According to rVV10, V2ZrS5Te (space group P3m1) has a volume of 20.9 Å³/atom.